Simulation summary

crystal, space group, system, theory, remark, result, experiment
cubic K2FeF6, Fm-3m, -, PBE, -, net magnetization 0.22 μB/atom, -
orthorhombic VPtSi, Pnma, -, r2SCAN, -, modulus of rigidity 101.7 GPa; elastic modulus (E) 257 GPa, -
hexagonal CeCuGa, P-62m, -, PBE, -, formation energy per atom -0.38 eV atom⁻¹, -
tetragonal Li2CrSiO4, P-42c, "double counting: following, kelvin: 600", PBEsol+DMFT at 600 K, -, "spectral weight on magnetic ions normalised to the total at the poorer edge of the DMFT energy gap, assigned 0 if there is no gap or a broad band sets it 79 %", -
orthorhombic CaAlF5, Pnma, compare: mixture, RPBE, -, Eg (RPBE) 7.19 eV, -
hexagonal CsMo3S6, P-62m, -, r2SCAN+rVV10, the magnetic order is undecided, maximum local magnetic moment 0.21 μ_B; magnetization 0.05 T; absolute DOS spin polarization at EF 68 %; energy of the lowest non-ferromagnetic order relative to the ferromagnetic state 0.0 meV per magnetic atom, -
MgIn2Po4, I-4, -, HSE06, -, theoretical minimum direct band gap 0.90 eV, -
Rb2KFeF5, P4/nmm, -, r2SCAN+U, -, net magnetization 0.00 μB/atom, -
rhombohedral NiZrF6, R-3, -, r2SCAN, -, mass per unit volume 3.84 g/cm^3; energy relative to competing phases 21 meV atom⁻¹; cohesive energy per atom 5.31 eV atom⁻¹, -
tetragonal RuPtAl2, P4/mmm, -, r2SCAN, -, formation energy per atom -0.98 eV atom⁻¹, -
hexagonal SrGa2, P6/mmm, -, r2SCAN, -, mass per unit volume 4.89 g/cm^3; energy relative to competing phases -54 meV atom⁻¹; cohesive energy per atom 3.09 eV atom⁻¹; D(EF) 0.38 per eV per atom, -
rhombohedral Bi2Ge3Te6, R3m, -, HSE06, -, theoretical band-gap energy 0.49 eV, Bi2Ge3Te6 (R-3m): band gap = 0.24 eV (0 K)
quadruple perovskite LaCu3Fe4O12, -, -, r2SCAN+U, -, mass per unit volume 6.05 g/cm^3; energy relative to competing phases -3 meV atom⁻¹, -
Ge2AsTe2, R-3m, -, r2SCAN+rVV10, -, volume 26.3 Å³/atom, -
monoclinic WHICl, P21/m, -, r2SCAN+U+rVV10, -, formation energy per atom -0.28 eV atom⁻¹, -
tetragonal Na5BaSb3, P4/mmm, -, r2SCAN+rVV10, -, theoretical band-gap energy 0.00 eV, -
monoclinic LiNi2FeO4, P2/m, -, HSE06, -, theoretical minimum direct band gap 2.81 eV; mass per unit volume 5.69 g/cm^3, -
orthorhombic Cr4Sb3AsO16, Fmmm, -, r2SCAN+U, -, volume 10.5 Å³/atom, -
triclinic Li4CaZnFe4O10, P1, transition: Curie, "r2SCAN fit to orders, Monte Carlo", -, Curie temperature from exchange parameters fitted to energies of magnetic configurations 401 K, -
monoclinic CsAg3Se2, C2/m, -, PBE, -, net magnetization 0.00 μB/atom, -
cubic LuScF6, Fm-3m, -, r2SCAN, -, formation energy per atom -4.29 eV atom⁻¹, -
trigonal Ta3MnFe2, P-3m1, -, r2SCAN, -, self-consistent r2SCAN anisotropy field 3.1 T; self-consistent magnetic hardness factor κ at the r2SCAN level 2.43; upper bound on the magnetic energy product calculated self-consistently with r²SCAN 13 kJ/m³; magnetisation μ_0M computed with the r²SCAN functional 0.26 T, -
orthorhombic K2PdBi2, Cmmm, -, r2SCAN+rVV10, -, volume 32.3 Å³/atom, -
cubic OsO3, Pm-3m, -, r2SCAN, -, volume 13.0 Å³/atom, -
orthorhombic CsCu2Se3, Cmcm, -, r2SCAN, the magnetic order is undecided, maximum local magnetic moment 0.11 μ_B; magnetization 0.05 T; absolute DOS spin polarization at EF 3 %; energy of the lowest non-ferromagnetic order relative to the ferromagnetic state 3 meV per magnetic atom, -
monoclinic Ba2V3O9, P21, -, r2SCAN, -, net magnetization 0.00 μB/atom, -
marcasite-type RuTe2, Pnnm, -, r2SCAN, -, net magnetization 0.00 μB/atom, -
hexagonal ZrIrAl, P-62m, -, r2SCAN, -, net magnetization 0.00 μB/atom, -
monoclinic BaB2O4, C2, -, HSE06, -, theoretical band-gap energy 6.39 eV, "BaB2O4 (β, R3c): band gap = 6.43 eV (single crystal, 298 K, direct)"
monoclinic MnFeSiN3, Cc, -, r2SCAN, -, maximum local magnetic moment 3.67 μ_B; magnetization 0.00 T; energy of the lowest non-ferromagnetic order relative to the ferromagnetic state -441 meV per magnetic atom, -
monoclinic KSmZrO4, Pc, -, r2SCAN+rVV10, 4f levels left out, theoretical minimum direct band gap 4.72 eV, -
trigonal MnAs2O6, P-31m, -, r2SCAN+U+rVV10, -, net magnetization 0.00 μB/atom, -